DFT results

At the r²SCAN+SOC level, electrons as charge carriers in CsReF₈ (P4/nmm) (remark: The electrons are so heavy that they may hop rather than move in bands, which the calculation assumes) shows a S (600 K, doping 1e+18 cm⁻³) of -810 μV/K, a S (600 K, doping 1e+19 cm⁻³) of -611 μV/K, a S (600 K, doping 1e+20 cm⁻³) of -412 μV/K and a S (600 K, doping 1e+21 cm⁻³) of -207 μV/K.
At the r²SCAN+SOC level, electrons as charge carriers in Y₃In₃HfSe₈ (R-3m) (remark: The undoped crystal's own electrons and holes change the coefficient by 10 μV/K or more up to 10¹⁹ per cm³ at 600 K and up to 10¹⁹ at 900 K, and the second set's often at heavier doping and lower temperature too. Those values, of which some even have their sign reversed, hang on the gap, and on giving electrons and holes the same relaxation time. r2SCAN usually makes a gap too narrow. HSE06 gives these bands a gap of 0.60 eV) shows a S (600 K, doping 1e+18 cm⁻³) of -5 μV/K, a S (600 K, doping 1e+19 cm⁻³) of -335 μV/K, a S (600 K, doping 1e+20 cm⁻³) of -179 μV/K and a S (600 K, doping 1e+21 cm⁻³) of -54 μV/K.
At the HSE06+SOC level, electrons in BaCu2Se2 (I4/mmm) shows a S (600 K, doping 1e+18 cm⁻³) of -536 μV/K, a S (600 K, doping 1e+19 cm⁻³) of -340 μV/K, a S (600 K, doping 1e+20 cm⁻³) of -156 μV/K and a S (600 K, doping 1e+21 cm⁻³) of -46 μV/K.
At the r²SCAN+SOC level, hole transport in Ag₂CdSiSe₄ (I-42m) (remark: The undoped crystal's own electrons and holes change the coefficient by 10 μV/K or more up to 10¹⁹ per cm³ at 900 K, and the second set's often at heavier doping and lower temperature too. Those values hang on the gap, and on giving electrons and holes the same relaxation time. r2SCAN usually makes a gap too narrow. HSE06 gives these bands a gap of 1.40 eV) shows a S (600 K, doping 1e+18 cm⁻³) of 678 μV/K, a S (600 K, doping 1e+19 cm⁻³) of 482 μV/K, a S (600 K, doping 1e+20 cm⁻³) of 287 μV/K and a S (600 K, doping 1e+21 cm⁻³) of 120 μV/K.
At the r²SCAN+SOC level, electrons as charge carriers in SrYAgS₃ (C2/m) shows a S (600 K, doping 1e+18 cm⁻³) of -498 μV/K, a S (600 K, doping 1e+19 cm⁻³) of -303 μV/K and a S (600 K, doping 1e+20 cm⁻³) of -129 μV/K.
At the r²SCAN+SOC level, electrons as charge carriers in Hg₂ZnO₃ (Cmc2₁) (remark: The undoped crystal's own electrons and holes change the coefficient by 10 μV/K or more up to 10¹⁹ per cm³ at 300 K, up to 10²⁰ at 600 K and up to 10²⁰ at 900 K, and the second set's often at heavier doping and lower temperature too. Those values hang on the gap, and on giving electrons and holes the same relaxation time. r2SCAN usually makes a gap too narrow. HSE06 gives these bands a gap of 0.08 eV) shows a S (600 K, doping 1e+18 cm⁻³) of -62 μV/K, a S (600 K, doping 1e+19 cm⁻³) of -72 μV/K and a S (600 K, doping 1e+20 cm⁻³) of -107 μV/K.
According to r²SCAN+SOC, electrons as charge carriers in CsNdS₂ (R-3m) has a S (600 K, doping 1e+18 cm⁻³) of -612 μV/K, a S (600 K, doping 1e+19 cm⁻³) of -414 μV/K, a S (600 K, doping 1e+20 cm⁻³) of -223 μV/K and a S (600 K, doping 1e+21 cm⁻³) of -75 μV/K.
At the HSE06+SOC level, hole transport in InGa₃N₄ (P3m1) shows a S (600 K, doping 1e+18 cm⁻³) of 687 μV/K, a S (600 K, doping 1e+19 cm⁻³) of 488 μV/K, a S (600 K, doping 1e+20 cm⁻³) of 290 μV/K and a S (600 K, doping 1e+21 cm⁻³) of 95 μV/K.
At the r²SCAN+SOC level, holes in Rb5SiO4(OH) (C2/m) (remark: The holes are so heavy that they may hop rather than move in bands, which the calculation assumes) shows a S (600 K, doping 1e+18 cm⁻³) of 816 μV/K, a S (600 K, doping 1e+19 cm⁻³) of 618 μV/K, a S (600 K, doping 1e+20 cm⁻³) of 420 μV/K and a S (600 K, doping 1e+21 cm⁻³) of 220 μV/K.
At the r²SCAN+SOC level, hole transport in elpasolite Rb₂KHoF₆ (Fm-3m) (remark: The holes are so heavy that they may hop rather than move in bands, which the calculation assumes) shows a S (600 K, doping 1e+18 cm⁻³) of 897 μV/K, a S (600 K, doping 1e+19 cm⁻³) of 699 μV/K, a S (600 K, doping 1e+20 cm⁻³) of 501 μV/K and a S (600 K, doping 1e+21 cm⁻³) of 302 μV/K.
At the HSE06+SOC level, electrons as charge carriers in Sr₂Bi₂O₂Se₃ (C2/m) shows a S (600 K, doping 1e+18 cm⁻³) of -624 μV/K, a S (600 K, doping 1e+19 cm⁻³) of -426 μV/K, a S (600 K, doping 1e+20 cm⁻³) of -230 μV/K and a S (600 K, doping 1e+21 cm⁻³) of -61 μV/K.
At the HSE06+SOC level, hole transport in Ba₆AsP₃ (R3) shows a S (600 K, doping 1e+18 cm⁻³) of 763 μV/K, a S (600 K, doping 1e+19 cm⁻³) of 565 μV/K, a S (600 K, doping 1e+20 cm⁻³) of 367 μV/K and a S (600 K, doping 1e+21 cm⁻³) of 173 μV/K.
At the r²SCAN+SOC level, electrons as charge carriers in CuSi₂P₃ (Imm2) (remark: The undoped crystal's own electrons and holes change the coefficient by 10 μV/K or more up to 10²⁰ per cm³ at 300 K, up to 10²⁰ at 600 K and up to 10²⁰ at 900 K, and the second set's often at heavier doping and lower temperature too. Those values hang on the overlap, and on giving electrons and holes the same relaxation time. r2SCAN can close a real gap. HSE06 gives these bands a gap of 0.27 eV) shows a S (600 K, doping 1e+18 cm⁻³) of -25 μV/K, a S (600 K, doping 1e+19 cm⁻³) of -30 μV/K, a S (600 K, doping 1e+20 cm⁻³) of -73 μV/K and a S (600 K, doping 1e+21 cm⁻³) of -77 μV/K.
According to HSE06+SOC, electrons as charge carriers in InSbSe₂ (R-3m) has a S (600 K, doping 1e+18 cm⁻³) of 19 μV/K, a S (600 K, doping 1e+19 cm⁻³) of 7 μV/K, a S (600 K, doping 1e+20 cm⁻³) of -78 μV/K and a S (600 K, doping 1e+21 cm⁻³) of -60 μV/K.
According to HSE06+SOC, electrons in Ba2Mg3Si4 (C2/m) has a S (600 K, doping 1e+18 cm⁻³) of -13 μV/K, a S (600 K, doping 1e+19 cm⁻³) of -13 μV/K, a S (600 K, doping 1e+20 cm⁻³) of -21 μV/K and a S (600 K, doping 1e+21 cm⁻³) of -53 μV/K.
According to r²SCAN+SOC, electrons as charge carriers in Ba₇In₂Se₆F₈ (C2/m) has a S (600 K, doping 1e+18 cm⁻³) of -522 μV/K, a S (600 K, doping 1e+19 cm⁻³) of -325 μV/K and a S (600 K, doping 1e+20 cm⁻³) of -140 μV/K.
At the r²SCAN+SOC level, hole transport in M-Nb₂O₅ (remark: The holes are so heavy that they may hop rather than move in bands, which the calculation assumes) shows a S (600 K, doping 1e+18 cm⁻³) of 810 μV/K, a S (600 K, doping 1e+19 cm⁻³) of 611 μV/K, a S (600 K, doping 1e+20 cm⁻³) of 412 μV/K and a S (600 K, doping 1e+21 cm⁻³) of 211 μV/K.
According to HSE06+SOC, electrons as charge carriers in BaScSe₂F (P4/mmm) has a S (600 K, doping 1e+18 cm⁻³) of -502 μV/K, a S (600 K, doping 1e+19 cm⁻³) of -307 μV/K and a S (600 K, doping 1e+20 cm⁻³) of -134 μV/K.
At the HSE06 hybrid DFT level, electrons as charge carriers in Dy₂O₂S (P-3m1) shows a S (600 K, doping 1e+18 cm⁻³) of -590 μV/K, a S (600 K, doping 1e+19 cm⁻³) of -392 μV/K, a S (600 K, doping 1e+20 cm⁻³) of -206 μV/K and a S (600 K, doping 1e+21 cm⁻³) of -77 μV/K.
At the HSE06+SOC level, electrons as charge carriers in cubic perovskite KMgH₃ shows a S (600 K, doping 1e+18 cm⁻³) of -450 μV/K, a S (600 K, doping 1e+19 cm⁻³) of -256 μV/K and a S (600 K, doping 1e+20 cm⁻³) of -94 μV/K.
At the r²SCAN+SOC level, holes in IrSi3P3 (P21) shows a S (600 K, doping 1e+18 cm⁻³) of 700 μV/K, a S (600 K, doping 1e+19 cm⁻³) of 502 μV/K, a S (600 K, doping 1e+20 cm⁻³) of 306 μV/K and a S (600 K, doping 1e+21 cm⁻³) of 118 μV/K.
At the r²SCAN+SOC level, electrons as charge carriers in RbErO₂ (R-3m) shows a S (600 K, doping 1e+18 cm⁻³) of -617 μV/K, a S (600 K, doping 1e+19 cm⁻³) of -419 μV/K, a S (600 K, doping 1e+20 cm⁻³) of -227 μV/K and a S (600 K, doping 1e+21 cm⁻³) of -77 μV/K.
At the r²SCAN+SOC level, electrons as charge carriers in SrAl₂O(BO₃)₂ (R-3c) shows a S (600 K, doping 1e+18 cm⁻³) of -502 μV/K, a S (600 K, doping 1e+19 cm⁻³) of -306 μV/K and a S (600 K, doping 1e+20 cm⁻³) of -127 μV/K.
At the HSE06+SOC level, electrons as charge carriers in CaSnN₂ (R-3m) shows a S (600 K, doping 1e+18 cm⁻³) of -380 μV/K, a S (600 K, doping 1e+19 cm⁻³) of -192 μV/K and a S (600 K, doping 1e+20 cm⁻³) of -61 μV/K.